Q: What does harmonic transition-state theory on RPBE//rev-vdW-DF2 give for CH3CH2OH(ads) → CH3CHOH(ads) + H(ads) on Mo(110) at a PF3 precoverage of 3.6 nm⁻² (surface cell area 1.12 nm²) (remark: any barrier to entering the layer is left out)?
A: The log10(sr) at 300 °C, with sr the reactive sticking coefficient without blocking by the layer is -8.7.

Q: What does r2SCAN give for Br migration by the interstitial mechanism in BN [F-43m] (path: the lowest for long-range travel, charge +1) (remark: not checked against measurements)?
A: The ΔP_min, lowest principal value of the transition-state elastic dipole tensor less the orientational average of the ground-state one (P > 0 for expansion) is -19.7 eV, the ΔP2 (ΔP1 ≤ ΔP2 ≤ ΔP3), principal values of the saddle-point elastic dipole minus the orientation-averaged ground-state dipole, positive = expansive is 4.6 eV and the maximum eigenvalue of the elastic dipole difference P_saddle − ⟨Pgs⟩, with ⟨ ⟩ the average over orientations (positive = expansive) is 21.9 eV.